Computed values

[r²SCAN] perovskite TlMnF3, lattice parameters set to KMnF3 values: bulk modulus B = 92 GPa
[PBE+D3(BJ)] TaMoS2Se2 in P3m1: volume per atom = 19.3 A^3/atom